{"formula": "(Al, P)-codoped t-Hf0.5Zr0.5O2 (P42/nmc) with dopants on 3.12% and 3.12% of cation sites, respectively", "case": "zero pressure, one Hf15Zr15AlPO64 SQS", "xc": "PBEsol", "remark": "the same calculation in r2SCAN+rVV10 missed its lab check; the tetragonal cell is distorted, and is tetragonal only on average; the cell is held, and may deform if free", "εr^S (static, mean)": 42.4, "smallest principal value of εr^S (static)": 22.6, "intermediate principal value of the clamped static dielectric tensor": 50.0, "largest eigenvalue of the static dielectric tensor at fixed strain": 54.7}
{"formula": "tetragonal (P42/nmc) ZrO2 with Sr on 3.12% of the cation sites and Nb on 6.25% of the cation sites", "case": "stress-free, one quasi-random Zr29Nb2SrO64 cell", "xc": "HSE06", "remark": "the same calculation in r2SCAN+rVV10 missed its lab check; the tetragonal cell is distorted, and is tetragonal only on average", "εr^S (static, mean)": 41.2, "smallest principal value of εr^S (static)": 20.4, "intermediate principal value of the clamped static dielectric tensor": 48.9, "largest eigenvalue of the static dielectric tensor at fixed strain": 54.3}
{"formula": "Ruddlesden-Popper Sr4Ti3O10 with 2 Sr replaced by Ba per 2 formula units", "case": "lowest arrangement found, stress-free, space group Cm, the ideal Ruddlesden-Popper cell's axes a ≤ b, single domain at 0 K and fixed strain", "xc": "PBEsol", "remark": "the same calculation in r2SCAN+rVV10 missed its lab check; a very soft mode makes the permittivity uncertain along one axis; functionals disagree over twofold along one direction; functionals disagree on whether it's polar; the cell is polar, so this may be a frozen ferroelectric's response", "average static dielectric constant": 365, "static dielectric constant along a": 530, "εb(0)": 530, "static permittivity parallel to the c axis": 43.3}
{"formula": "P42/nmc-phase ZrO2 whose cation sites are 12.5% Al and whose O sites are 3.12% vacant, the vacancies compensating the dopant", "case": "epitaxially strained to the (111) plane of the polar phase at 0% biaxial strain, in its own lowest-energy orientation, single Zr28Al4O62 SQS", "xc": "r²SCAN+rVV10", "remark": "this method missed its lab check; the tetragonal cell is distorted, and is tetragonal only on average", "εr^S (static, mean)": 27.7, "out-of-plane static permittivity at fixed strain, fourfold axis about 55° from the film normal": 24.0, "smallest principal value of εr^S (static)": 21.8, "intermediate principal value of the clamped static dielectric tensor": 29.1, "largest eigenvalue of the static dielectric tensor at fixed strain": 32.3}
{"formula": "tetragonal (P42/nmc) Hf0.5Zr0.5O2 with Tm on 12.5% of the cation sites and compensating vacancies on 3.12% of the O sites", "case": "stress-free, one quasi-random Hf14Zr14Tm4O62 cell", "xc": "r2SCAN", "remark": "the same calculation in r2SCAN+rVV10 missed its lab check; the tetragonal cell is distorted, and is tetragonal only on average", "εr^S (static, mean)": 40.8, "smallest principal value of εr^S (static)": 24.6, "intermediate principal value of the clamped static dielectric tensor": 38.9, "largest eigenvalue of the static dielectric tensor at fixed strain": 58.8}
{"formula": "polar orthorhombic ZrO2 (space group Pca2_1) with 6.25% of the cations replaced by Y and 3.12% by W", "case": "zero pressure, one Zr29Y2WO64 SQS", "xc": "r²SCAN+rVV10", "εr^S (static, mean)": 25.8, "static dielectric constant along the long a axis at fixed strain": 21.8, "static relative permittivity εr along the b axis at constant strain": 27.9, "κ along the polar axis c (static, fixed strain)": 27.6}
{"formula": "perovskite LaLuO3", "case": "(111) film at 0% biaxial strain, space group Pnma, pseudocubic axes a ≤ b ≤ c, single domain at 0 K and fixed strain", "xc": "PBEsol", "remark": "not checked against measurements", "average static dielectric constant": 31.2, "static εr perpendicular to the film surface": 32.3, "static dielectric constant along a": 28.0, "εb(0)": 28.0, "static permittivity parallel to the c axis": 37.6}
{"formula": "rock-salt MgO:(Li,F) with 2 Li_Mg and 2 F_O in 16 formula units", "case": "lowest arrangement found, stress-free, space group Fmmm, pseudocubic axes a ≤ b ≤ c, single domain at 0 K and fixed strain", "xc": "LDA", "remark": "the same calculation in r2SCAN+rVV10 missed its lab check; r2SCAN+rVV10 misses the rise in permittivity seen in real (Be,Mg)O films", "average static dielectric constant": 9.32, "static dielectric constant along a": 9.54, "εb(0)": 9.21, "static permittivity parallel to the c axis": 9.21}
{"formula": "monoclinic (P21/c) HfO2 with Sr on 3.12% of the cation sites, compensating vacancies on 1.56% of the O sites and uncompensated vacancies on 3.12% of the O sites", "case": "stress-free, one quasi-random Hf31SrO61 cell", "xc": "r2SCAN", "remark": "not checked against measurements", "εr^S (static, mean)": 18.0, "mean electronic dielectric constant": 4.92, "smallest principal value of εr^S (static)": 15.0, "intermediate principal value of the clamped static dielectric tensor": 18.8, "largest eigenvalue of the static dielectric tensor at fixed strain": 20.3}
{"formula": "Ruddlesden-Popper Sr5Ti4O13 with 2 Ti replaced by Zr per 2 formula units", "case": "lowest arrangement found, stress-free, space group Cc, the ideal Ruddlesden-Popper cell's axes a ≤ b, single domain at 0 K and fixed strain", "xc": "LDA", "remark": "the same calculation in r2SCAN+rVV10 missed its lab check; the cell is polar, so this may be a frozen ferroelectric's response", "average static dielectric constant": 109, "static dielectric constant along a": 147, "εb(0)": 147, "static permittivity parallel to the c axis": 33.5}
{"formula": "rutile-phase TiO2 with 1 substitutional C on the Ti sublattice per 16-formula-unit supercell", "case": "stress-free, space group Cm, the ideal rutile cell's axes a ≤ b, single domain at 0 K and fixed strain", "xc": "r²SCAN+rVV10 with PBEsol's Born charges and ε∞", "remark": "this method missed its lab check; functionals disagree over twofold along one direction; the cell is polar, so this may be a frozen ferroelectric's response; undoped rutile TiO2 comes out much too soft", "average static dielectric constant": 158, "static dielectric constant along a": 132, "εb(0)": 130, "static permittivity parallel to the c axis": 211}
{"formula": "tetragonal (P42/nmc) Hf0.25Zr0.75O2 with Al on 12.5% of the cation sites and compensating vacancies on 3.12% of the O sites", "case": "stress-free, one quasi-random Zr21Hf7Al4O62 cell", "xc": "HSE06", "remark": "the same calculation in r2SCAN+rVV10 missed its lab check; the tetragonal cell is distorted, and is tetragonal only on average", "εr^S (static, mean)": 26.2, "smallest principal value of εr^S (static)": 21.2, "intermediate principal value of the clamped static dielectric tensor": 27.3, "largest eigenvalue of the static dielectric tensor at fixed strain": 30.0}
{"formula": "polar orthorhombic (Pca21) HfO2 with Ga on 9.38% of the cation sites and V on 9.38% of the cation sites", "case": "stress-free, one quasi-random Hf26Ga3V3O64 cell", "xc": "LDA", "εr^S (static, mean)": 30.9, "static dielectric constant along the long a axis at fixed strain": 27.3, "static relative permittivity εr along the b axis at constant strain": 32.2, "κ along the polar axis c (static, fixed strain)": 33.3}
{"formula": "tetragonal (P42/nmc) ZrO2 with Nd on 6.25% of the cation sites and compensating vacancies on 1.56% of the O sites", "case": "clamped to the polar phase's (111) plane at -2% biaxial strain, in its own lowest orientation, one quasi-random Zr30Nd2O63 cell", "xc": "r²SCAN+rVV10", "remark": "this method missed its lab check; the tetragonal cell is distorted, and is tetragonal only on average", "εr^S (static, mean)": 48.2, "out-of-plane static permittivity at fixed strain, fourfold axis about 55° from the film normal": 70.7, "smallest principal value of εr^S (static)": 24.1, "intermediate principal value of the clamped static dielectric tensor": 31.9, "largest eigenvalue of the static dielectric tensor at fixed strain": 88.6}
{"formula": "Sn-doped tetragonal Hf0.5Zr0.5O2 (P42/nmc) with 6.25% of the cation sites substituted", "case": "epitaxially strained to the (111) plane of the polar phase at +2% biaxial strain, in its own lowest-energy orientation, single Hf15Zr15Sn2O64 SQS", "xc": "LDA", "remark": "the same calculation in r2SCAN+rVV10 missed its lab check; the tetragonal cell is distorted, and is tetragonal only on average", "εr^S (static, mean)": 36.7, "out-of-plane static permittivity at fixed strain, fourfold axis about 55° from the film normal": 26.4, "smallest principal value of εr^S (static)": 18.6, "intermediate principal value of the clamped static dielectric tensor": 32.3, "largest eigenvalue of the static dielectric tensor at fixed strain": 59.2}
{"formula": "polar orthorhombic (Pca21) ZrO2 with Mg on 3.12% of the cation sites, compensating vacancies on 1.56% of the O sites and uncompensated vacancies on 1.56% of the O sites", "case": "stress-free, one quasi-random Zr31MgO62 cell", "xc": "LDA", "remark": "not checked against measurements", "εr^S (static, mean)": 25.1, "mean electronic dielectric constant": 5.64, "static dielectric constant along the long a axis at fixed strain": 21.1, "static relative permittivity εr along the b axis at constant strain": 26.4, "κ along the polar axis c (static, fixed strain)": 27.9}
{"formula": "P42/nmc-phase Hf0.75Zr0.25O2 whose cation sites are 12.5% Sc and whose O sites are 3.12% vacant, the vacancies compensating the dopant", "case": "zero pressure, one Hf21Zr7Sc4O62 SQS", "xc": "r²SCAN+rVV10", "remark": "this method missed its lab check", "εr^S (static, mean)": 37.0, "smallest principal value of εr^S (static)": 24.7, "intermediate principal value of the clamped static dielectric tensor": 38.8, "largest eigenvalue of the static dielectric tensor at fixed strain": 47.5}
{"formula": "tetragonal (P42/nmc) phase of Hf0.5Zr0.5O2 with cation-site Y on 12.5% of cation sites and anion-site F on 6.25% of anion sites", "case": "zero pressure, one Hf14Zr14Y4O60F4 SQS", "xc": "r²SCAN+rVV10", "remark": "this method missed its lab check; the tetragonal cell is distorted, and is tetragonal only on average; the cell is held, and may deform if free; linear only in small fields; functionals disagree widely", "εr^S (static, mean)": 44.2, "smallest principal value of εr^S (static)": 19.6, "intermediate principal value of the clamped static dielectric tensor": 47.6, "largest eigenvalue of the static dielectric tensor at fixed strain": 65.3}
{"formula": "(Al, V)-codoped t-ZrO2 (P42/nmc) with dopants on 3.12% and 3.12% of cation sites, respectively", "case": "zero pressure, one Zr30AlVO64 SQS", "xc": "HSE06", "remark": "the same calculation in r2SCAN+rVV10 missed its lab check", "εr^S (static, mean)": 47.8, "smallest principal value of εr^S (static)": 19.9, "intermediate principal value of the clamped static dielectric tensor": 56.8, "largest eigenvalue of the static dielectric tensor at fixed strain": 66.6}
{"formula": "lanthanum–yttrium co-doped tetragonal HfO2 (P42/nmc), on 3.12% and 3.12% of cation sites respectively, with 1.56% of O sites vacant as compensation", "case": "zero pressure, one Hf30LaYO63 SQS", "xc": "r2SCAN", "remark": "the same calculation in r2SCAN+rVV10 missed its lab check; the tetragonal cell is distorted, and is tetragonal only on average", "εr^S (static, mean)": 30.5, "smallest principal value of εr^S (static)": 21.9, "intermediate principal value of the clamped static dielectric tensor": 32.2, "largest eigenvalue of the static dielectric tensor at fixed strain": 37.4}
{"formula": "(Ca, Zr) co-substituted perovskite SrTiO3 (4 Ca on Sr sites and 4 Zr on Ti sites per 8 formula units)", "case": "one SQS supercell relaxed to zero stress, P1 symmetry, apc ≤ bpc ≤ cpc, monodomain, fixed-strain response at T = 0 K", "xc": "r²SCAN+rVV10 with PBEsol's Born charges and ε∞", "remark": "this method missed its lab check; the perovskite cell's tilts and polarity may come from its cation order; the cell is polar, so this may be a frozen ferroelectric's response; omits the quantum motion that keeps real SrTiO3 non-polar", "average static dielectric constant": 71.0, "static dielectric constant along a": 106, "εb(0)": 53.7, "static permittivity parallel to the c axis": 53.5}
{"formula": "monoclinic (P21/c) HfO2 with Sc on 6.25% of the cation sites and Mo on 3.12% of the cation sites", "case": "stress-free, one quasi-random Hf29Sc2MoO64 cell", "xc": "r2SCAN", "εr^S (static, mean)": 18.4, "smallest principal value of εr^S (static)": 14.9, "intermediate principal value of the clamped static dielectric tensor": 19.1, "largest eigenvalue of the static dielectric tensor at fixed strain": 21.3}
{"formula": "P42/nmc-phase Hf0.5Zr0.5O2 whose cation sites are 6.25% Tb and whose O sites are 1.56% vacant, the vacancies compensating the dopant", "case": "zero pressure, one Hf15Zr15Tb2O63 SQS", "xc": "LDA", "remark": "the same calculation in r2SCAN+rVV10 missed its lab check; functionals disagree widely", "εr^S (static, mean)": 38.5, "smallest principal value of εr^S (static)": 23.5, "intermediate principal value of the clamped static dielectric tensor": 41.7, "largest eigenvalue of the static dielectric tensor at fixed strain": 50.1}
{"formula": "polar orthorhombic (Pca21) Hf0.5Zr0.5O2 with Y on 9.38% of the cation sites and V on 9.38% of the cation sites", "case": "stress-free, one quasi-random Hf13Zr13Y3V3O64 cell", "xc": "r²SCAN+rVV10", "remark": "the polar phase is strongly distorted", "εr^S (static, mean)": 33.3, "static dielectric constant along the long a axis at fixed strain": 25.3, "static relative permittivity εr along the b axis at constant strain": 32.4, "κ along the polar axis c (static, fixed strain)": 42.1}